Calculated properties

## amorphous phase of InGaZnO$_{4}$ (270 K/ps quench), In atom (bonded to 6 O; 2.55 Å from the defect) at an O vacancy (charge +2; the missing O was bonded to 3 In and 1 Zn; nearest metals In at 1.8 Å, Zn at 2.2 Å, In at 2.4 Å, In at 2.6 Å and Zn at 3.3 Å)
DFT (r2SCAN) results
remark: not checked against measurements; a learned potential made the glass; includes a lasting rearrangement of the glass; without the cell's charged background, about 0.2 eV higher per unit of positive charge; with the core hole its sign may differ
In 1s BE shift (initial state only) vs. mean In BE of the defect-free film: 0.24 eV
change in the atom's initial-state In 1s binding energy on introducing the defect: 0.53 eV